{"compound": "KCuTiSe2S", "space_group": "Cmcm", "method": "DFT-r2SCAN", "volume [A^3/atom]": 22}
{"compound": "CsSi2P3", "space_group": "P-4m2", "system": "(001) surface", "method": "r²SCAN+rVV10", "E_vac − E_VBM [eV]": 3.7}
{"compound": "Fe3Si", "space_group": "Fm-3m", "system": "(110) surface, slab: large", "method": "BEEF-vdW, on RPBE's structures", "ΔE_ads of N* (DFT, BEEF-vdW) [eV]": -0.78, "ΔE_ads of O* (DFT, BEEF-vdW) [eV]": -0.83, "BEEF-vdW adsorption energy of N relative to that of O [eV]": 0.05}
{"compound": "Y2Mn3Te3O18", "space_group": "R-3c", "method": "r²SCAN+rVV10", "remark": "the magnetic order is undecided", "net magnetic moment μ [Bohr magnetons per atom]": 0.0}
{"compound": "LiSiB6", "space_group": "Cmce", "system": "gap: HSE06, wavelength: 589, thickness: 500", "method": "DFT-r2SCAN", "calculated Kane energy at the minimum direct band gap [eV]": 1.20}
{"compound": "iron tungsten molybdenum oxide (Fe2W2MoO12)", "space_group": "P2_1/c", "method": "r²SCAN+U", "volume [A^3/atom]": 16}
{"compound": "LaLuSi2Se6", "space_group": "R3", "method": "DFT-r2SCAN", "volume [A^3/atom]": 29}
{"compound": "Cu3Zr2N2S3", "space_group": "R3m", "system": "element: Cu, temperature: 600, vacancies: 4", "method": "PET-MAD corrected by r²SCAN, by classical dynamics", "base-10 logarithm of the copper tracer diffusivity D* (or its upper bound) at 600 K and 4% vacancies on the Cu sublattice, by MD using a DFT-corrected machine-learning potential [cm²/s]": -7.00}
{"compound": "hafnium ruthenium telluride (HfRuTe4)", "space_group": "Pnma", "system": "(001) surface", "method": "r²SCAN+rVV10", "workfunction [eV]": 4.8}
{"compound": "gallium zirconium selenide (Ga2ZrSe4)", "space_group": "R3m", "method": "DFT-HSE06", "calculated band gap [eV]": 1.1}
{"compound": "chalcopyrite CuGaS2", "system": "(110) surface", "method": "DFT-r2SCAN", "E_vac − E_VBM [eV]": 5.5}
{"compound": "intermetallic CeIr2", "space_group": "Fd-3m", "system": "(110) surface", "method": "DFT-r2SCAN", "workfunction [eV]": 4.0}
{"compound": "sodium palladium phosphide (NaPd3P6)", "space_group": "C2/c", "method": "PBEsol, with faces that a learned potential relaxed and DFT didn't", "5 nm particle formation energy from slabs optimized with a machine learning potential rather than DFT [eV atom⁻¹]": -0.324}
{"compound": "CsZr2(AsO4)3", "space_group": "R-3c", "method": "r²SCAN+rVV10", "net magnetic moment μ [Bohr magnetons per atom]": 0.0}
{"compound": "monoclinic TiO", "method": "r²SCAN+U", "heat of formation [eV atom⁻¹]": -2.6, "expt.": "formation enthalpy -519.61 kJ/mol (s-A (low-temperature), 298 K)"}
{"compound": "PdTe15S7O52(SO4)", "space_group": "P1", "method": "DFT-HSE06", "calculated band gap [eV]": 2.7}
{"compound": "Ba4Sb3O10", "space_group": "Cm", "method": "DFT-r2SCAN", "volume [A^3/atom]": 16}
{"compound": "hafnium tin oxide (Hf3SnO8)", "space_group": "P2", "method": "DFT-r2SCAN", "volume [A^3/atom]": 12}
{"compound": "La9YAl2N5", "space_group": "P4/mmm", "method": "DFT-r2SCAN", "density [g/cm³]": 6.06, "atomisation energy per atom [eV atom⁻¹]": 5.23, "electronic DOS g(E_F) [per eV per atom]": 0.474}
{"compound": "yttrium gallium telluride (Y5GaTe4)", "space_group": "C2/m", "method": "r²SCAN+rVV10", "bulk modulus B [GPa]": 63}
{"compound": "K(HNO3)2(NO3)", "space_group": "P1", "method": "r²SCAN+rVV10", "heat of formation [eV atom⁻¹]": -0.7}
{"compound": "Co4IrPt4", "space_group": "C2/m", "method": "DFT-r2SCAN", "volume [A^3/atom]": 14}
{"compound": "Zr2O3S", "space_group": "P2_1", "method": "DFT-r2SCAN", "heat of formation [eV atom⁻¹]": -3.2}
{"compound": "barium vanadium oxide (Ba3V4O13)", "space_group": "C2/c", "method": "DFT-HSE06", "calculated band gap [eV]": 4.6}
{"compound": "potassium bismuth oxide (K2Bi4O11)", "space_group": "R-3c", "method": "DFT-r2SCAN", "volume [A^3/atom]": 14}
{"compound": "Hg2(SO4)F2", "space_group": "C2/c", "system": "(20-1) surface", "method": "HSE06, as a correction to r²SCAN+rVV10", "ionization energy of the lowest-energy surface (HSE06) [eV]": 8.59, "depth of the HSE06 conduction band minimum below the vacuum level [eV]": 5.88}
{"compound": "orthorhombic FeB4", "method": "DFT-r2SCAN", "modulus of rigidity [GPa]": 206, "E [GPa]": 498}
{"compound": "Li2Ca11Mg21Ge2O36", "space_group": "P3m1", "method": "PBE0", "volume [A^3/atom]": 11}
{"compound": "tantalum niobium mercury nitride (Ta6Nb3Hg3N4)", "space_group": "P-31m", "system": "(0001) surface", "method": "DFT-r2SCAN", "remark": "on (0001), nearest to Hg and Nb", "r²SCAN barrier height E_b for dissociative chemisorption of gaseous H2 [eV]": 1.22, "E_TS for H2 dissociation in r2SCAN [eV]": 1.22}
{"compound": "intermetallic TaNi2Cu", "space_group": "I4/mmm", "method": "DFT-r2SCAN", "heat of formation [eV atom⁻¹]": -0.2}
{"compound": "silver bismuth tantalum oxide (AgBi5Ta4O18)", "space_group": "Pmc2_1", "system": "(100) surface", "method": "DFT-r2SCAN", "remark": "may be polar", "surface formation energy [J/m2]": 1.5}
{"compound": "lanthanum ruthenium osmium silicide (LaRuOsSi2)", "space_group": "Cmme", "method": "DFT-r2SCAN", "volume [A^3/atom]": 18}